1. B4P2AsSb (Pmm2), Ga substituting for B (next to 2 P and 2 Sb), 1 in 16: MACE-MPA-0 (machine-learned potential) substitution energy 0.6 eV